{"compound": "orthorhombic InF", "space_group": "Aem2, no. 39", "method": "HSE06", "calculated electronic band gap [eV]": 1.6}
{"compound": "triclinic Mg(H₂PO₄)₂·4H₂O", "space_group": "P-1, no. 2", "method": "HSE06", "calculated electronic band gap [eV]": 7.6}
{"compound": "monoclinic MnV₂Te₄", "space_group": "C2/m, no. 12", "method": "HSE06", "calculated electronic band gap [eV]": 0.0}
{"compound": "rhombohedral TlTbTe₂", "space_group": "R-3m, no. 166", "method": "HSE06", "remark": "4f levels left out", "calculated electronic band gap [eV]": 0.9}
{"compound": "orthorhombic Y₃MgAl", "space_group": "Cmcm, no. 63", "method": "r2SCAN", "calculated electronic band gap [eV]": 0.0}
{"compound": "tetragonal LaPd₂AlSn", "space_group": "P4/nmm, no. 129", "method": "r2SCAN", "calculated electronic band gap [eV]": 0.0}
{"compound": "monoclinic Zr₄Mo₂C₃P₃", "space_group": "C2/c, no. 15", "method": "r2SCAN", "calculated electronic band gap [eV]": 0.0}
{"compound": "monoclinic CsCuRhBr₆", "space_group": "C2, no. 5", "method": "HSE06", "calculated electronic band gap [eV]": 1.8}
{"compound": "tetragonal V₁₄MoRu", "space_group": "P4/mmm, no. 123", "method": "r2SCAN", "calculated electronic band gap [eV]": 0.0}
{"compound": "tetragonal Rb₂IrBr₄F₂", "space_group": "I4/mmm, no. 139", "method": "HSE06", "calculated electronic band gap [eV]": 1.6}
{"compound": "monoclinic SrTiF₆·2H₂O", "space_group": "P2₁/c, no. 14", "method": "r2SCAN", "calculated electronic band gap [eV]": 4.8}
{"compound": "Na2TlMoF6", "space_group": "P21/c", "method": "r2SCAN+U", "calculated electronic band gap [eV]": 3.1}
{"compound": "Mg2TiSiN4", "space_group": "Pmn21", "method": "HSE06", "calculated electronic band gap [eV]": 4.0}
{"compound": "orthorhombic SeO₂", "space_group": "P2₁2₁2₁, no. 19", "method": "HSE06", "calculated electronic band gap [eV]": 4.8}
{"compound": "ordered inverse spinel Mg₂MnO₄", "method": "HSE06", "calculated electronic band gap [eV]": 4.0}
{"compound": "triclinic C₇H₁₁N₃O₃", "space_group": "P-1, no. 2", "method": "HSE06", "calculated electronic band gap [eV]": 2.8}
{"compound": "hexagonal Nb₂SnB", "space_group": "P6₃/mmc, no. 194", "method": "r2SCAN", "calculated electronic band gap [eV]": 0.0}
{"compound": "monoclinic NiVTe₄", "space_group": "C2/m, no. 12", "method": "HSE06", "calculated electronic band gap [eV]": 0.0}
{"compound": "triclinic C₁₅H₂₁N₂P", "space_group": "P-1, no. 2", "method": "r2SCAN+rVV10", "calculated electronic band gap [eV]": 3.6}
{"compound": "ScTi4N6", "space_group": "Cmcm", "method": "HSE06", "calculated electronic band gap [eV]": 0.0}
{"compound": "SrLaO2Br", "space_group": "Cmcm", "method": "HSE06", "calculated electronic band gap [eV]": 4.3}
{"compound": "monoclinic In₇GaBi₄", "space_group": "C2/m, no. 12", "method": "r2SCAN+rVV10", "calculated electronic band gap [eV]": 0.0}
{"compound": "monoclinic Zn(HSeO₃)₂", "space_group": "P2₁/c, no. 14", "method": "r2SCAN", "calculated electronic band gap [eV]": 4.7}
{"compound": "CuZnBr4", "space_group": "I-4", "method": "r2SCAN+rVV10", "calculated electronic band gap [eV]": 0.7}